Computed values

Ag3LiH4F8 [R-3m, rhombohedral], P = 3 GPa
functional: PBEsol
remark: doubtful
unit-cell edge length c: 13.65 Å

CoNi2CuAl4 [Pmmm], +1.5% uniaxial strain along [001], other dimensions held
functional: PBEsol
mean NN distance: 2.485 Å
d_min(Co–first shell): 2.485 Å
maximum first-shell Co–neighbour separation r_max: 2.485 Å